DFT results

V4CoRu5 in P4/mmm | DFT (r2SCAN) | states at the Fermi level: 0.75 per eV per atom
MnPt12Cu3 in P4/mmm, tetragonal | DFT (r2SCAN) | formation energy: -0.2 eV per atom
Ga4SnO8 in C2/m, monoclinic | DFT (r2SCAN) | bulk over shear modulus: 2.27 | longitudinal sound speed: 6.71 km/s | transverse sound speed: 3.53 km/s | mean sound speed: 3.95 km/s | Debye temperature: 520 K | minimum lattice thermal conductivity: 1.5 W/(m K)
LiInAl2Cl8 in P-3m1, trigonal | r2SCAN+rVV10 | electron density of states mass: 9.8 m_e | effective density of conduction states at 300 K: 7.7e+20 per cm³ | distance to the next conduction band: 0.27 eV | hole mass: 3.0 m_e | hole density of states mass: 5.1 m_e | effective density of valence states at 300 K: 2.9e+20 per cm³
Nb2IrGa in Pmmm, orthorhombic | DFT (r2SCAN) | resistivity times mean free path along worst axis: 12.8 ×10⁻¹⁶ Ω m²
La6PuO12 in R-3, rhombohedral | DFT (r2SCAN) | energy above hull: 0.0 meV/atom | cohesive energy: 6.79 eV/atom | density: 6.69 g/cm³ | formation energy with spin-orbit coupling: -3.609 eV/atom
CoSF in P2/m, monoclinic | DFT (r2SCAN) | mean Bader basin volume (Co): 9.8 Å³ | mean Bader basin volume (S): 18.2 Å³ | mean Bader basin volume (F): 12.2 Å³
C8H9F8N4NiP in P4/nmm, tetragonal | r2SCAN+rVV10 shifted to the HSE06 gap | refractive index at 589 nm (across c): 1.65 | refractive index at 589 nm (along c): 1.73
Ba3CeMn2O9 in P-3m1, trigonal | r2SCAN+U | electron mass (in the ab plane): 6.3 m_e | electron mass (along c): 11 m_e
C8H6N6O5 in P-1, triclinic | r2SCAN+rVV10 | electrons per atom (filled shells, C 2p): 2.6 | band centre from the valence band top (filled shells, C 2p): -4.74 eV | electrons per atom (filled shells, H 1s): 0.7 | band centre from the valence band top (filled shells, H 1s): -5.31 eV | electrons per atom (filled shells, O 2p): 4.3 | band centre from the valence band top (filled shells, O 2p): -3.01 eV
CaZrRh in P4/nmm, tetragonal | DFT (r2SCAN) | mean Bader charge (Ca): 1.30 e | mean Bader charge (Zr): 1.23 e | mean Bader charge (Rh): -2.53 e
La6Ir4Pd in I-42m | DFT (r2SCAN) | unscreened plasma energy of free electrons: 3.04 eV | least unscreened plasma energy over polarisations: 2.73 eV | lowest plasmon: 11.39 eV | sunlight absorbed by an opaque piece: 46 % | daylight through a 10 nm film: 21 % | width of hyperbolic range: 0.00 eV
Zn2AuInS4 in I-42m, tetragonal | DFT (r2SCAN) | nearest neighbours (Zn–S): 2.35 Å | nearest neighbours (In–S): 2.47 Å | nearest neighbours (Au–S): 2.50 Å
CdBi2 in Pnnm | r2SCAN+rVV10 | wavelength (dip in reflectance): 420 nm | reflectance (dip in reflectance): 56 %
ZnC8O4F4·4H2O in P-1 | r2SCAN+rVV10 | field gradient Vzz (Zn): 2.58 ×10²¹ V/m² | field gradient's asymmetry (Zn): 0.34 | quadrupole coupling size (Zn): 7.62 MHz | highest NQR line (Zn): 2.24 MHz
Bi2ZnSe4 in C2/m | r2SCAN+rVV10 | mean Bader basin volume (Bi): 24.3 Å³ | mean Bader basin volume (Zn): 13.1 Å³ | mean Bader basin volume (Se): 30.2 Å³
CaSnB in P-6m2, hexagonal | DFT (r2SCAN) | width of hyperbolic range: 0.07 eV | mean interband ε2 from 800 to 2500 nm: 4.2
DyCo2Si2 in I4/mmm | DFT (r2SCAN) | absorption of a small sphere in water (400 to 700 nm): 18 μm²/μm³ | absorption of a small sphere in water (700 to 1350 nm): 7.0 μm²/μm³
Mn3Fe in Cmmm, orthorhombic | DFT (r2SCAN) | mean Bader basin volume (Mn): 13.3 Å³ | mean Bader basin volume (Fe): 14.2 Å³
Mg17GaAl11 in Cm, monoclinic | DFT (r2SCAN) | states at the Fermi level: 0.32 per eV per atom
Rh2Te in Pnma, orthorhombic | DFT (r2SCAN) | colour CIELAB (L*): 77 | colour CIELAB (a*): -3 | colour CIELAB (b*): 1 | colour CIELAB (C*): 3
Mn3Ta2S8 in Pbam, orthorhombic | DFT (r2SCAN) | net magnetic moment: 0.7 μB per atom
HfCoNiPt in Pmmm | DFT (r2SCAN) | electrons per atom (filled shells, Hf 5d): 3.1 | band centre from the Fermi level (filled shells, Hf 5d): -3.53 eV | electrons per atom (filled shells, Co 3d): 7.9 | band centre from the Fermi level (filled shells, Co 3d): -1.94 eV | electrons per atom (filled shells, Ni 3d): 8.8 | band centre from the Fermi level (filled shells, Ni 3d): -2.18 eV
Ag6AuSn in Pmm2, orthorhombic | DFT (r2SCAN) | mean interband ε2 from 800 to 2500 nm: 51
SrInAlGe2 in P3m1, trigonal | DFT (r2SCAN) | mean Bader basin volume (Sr): 20.0 Å³ | mean Bader basin volume (In): 23.6 Å³ | mean Bader basin volume (Al): 12.5 Å³ | mean Bader basin volume (Ge): 34.5 Å³
Na2YPuO4 in P2/m, monoclinic | r2SCAN+U | computed band gap: 1.7 eV
Ba2IrGa3 in P63/mmc | DFT (r2SCAN) | mean interband ε2 from 800 to 2500 nm: 28
LaNiGa in C2/m | DFT (r2SCAN) | formation energy: -0.6 eV per atom
La2ScNiIr2Sn3 in Amm2, orthorhombic | DFT (r2SCAN) | colour CIELAB (L*): 77 | colour CIELAB (a*): 1 | colour CIELAB (b*): 1 | colour CIELAB (C*): 1
YZr4Co5 in P4/mmm, tetragonal | DFT (r2SCAN) | absorption of a small sphere in water (400 to 700 nm): 11 μm²/μm³ | absorption of a small sphere in water (700 to 1350 nm): 7.5 μm²/μm³
Y2NiAu3Ga4 in P-4m2, tetragonal | DFT (r2SCAN) | shear modulus: 31.2 GPa | Young's modulus: 85.7 GPa | Poisson ratio: 0.37 | density: 9.81 g/cm³ | hydrostatic bulk modulus: 112 GPa | universal anisotropy index: 0.33
TaRh2Zn in Fm-3m | DFT (r2SCAN) | colour CIELAB (L*): 70 | colour CIELAB (a*): 10 | colour CIELAB (b*): -8 | colour CIELAB (C*): 12